First-principles data

- c-silicon, Ga_{Si}-Ga_{Si} complex, total magnetic moment 1 μB for q = -1 and 0 μB for q = -2: r2SCAN (remark: the pair isn't bound at some charges; such values missed their lab check) emission width at 0 K (hole capture at charge -2) 0.14 eV
- zinc-blende gallium phosphide [F-43m], P_{Ga} center, total magnetic moment 0 μB for q = +2 and 1 μB for q = +1: HSE06 (remark: such values missed their lab check) emission width at 0 K (electron capture at charge +2) 0.14 eV, emission width at 0 K (hole capture at charge +1) 0.25 eV
- rutile SnO2 [P42/mnm], Co on Sn's site, net spin 3 μB at charge 0 and 4 μB at charge -1, in a metastable form at charge 0: HSE06 (remark: a lower electronic state was found; such values missed their lab check) emission width at 0 K (electron capture at charge 0) 0.58 eV
- beta-silicon nitride, V_{N}-Al_{Si} complex, N site with Si coordination number 3 and average bond distance 1.73 Å, supercell moment 0 μB for charge 0, 1 μB for charge -1: r2SCAN (remark: such values missed their lab check) emission width at 0 K (electron capture at charge 0) 0.55 eV, emission width at 0 K (hole capture at charge -1) 0.53 eV
- HZO [Pc], Ti_{Hf} center, total magnetic moment 1 μB for q = -1 and 2 μB for q = -2: r2SCAN (remark: the host also self-traps holes; such values missed their lab check) emission width at 0 K (hole capture at charge -2) 0.51 eV
- monoclinic zirconia [P2_1/c], Se_{O} center, O site surrounded by 4 Zr atoms averaging 2.21 Å away, m_tot(q = +4) = 0 μB, m_tot(q = +3) = 1 μB, q = +3 not in its ground-state configuration: DD-r²SCAN (remark: it has rearranged away from the named sites; one charge is never the lowest (negative U); the host also self-traps holes; such values missed their lab check) emission width at 0 K (hole capture at charge +3) 0.60 eV
- alpha-alumina [R-3c], Nb_{Al} center, total magnetic moment 0 μB for q = +2 and 1 μB for q = +1: HSE06 (remark: such values missed their lab check) emission width at 0 K (electron capture at charge +2) 0.75 eV, emission width at 0 K (hole capture at charge +1) 0.74 eV
- wurtzite AlN [P63mc], Re on Al's site, net spin 0 μB at charge 0 and 1 μB at charge -1, in a metastable form at charge -1: r2SCAN (remark: such values missed their lab check) emission width at 0 K (hole capture at charge -1) 0.52 eV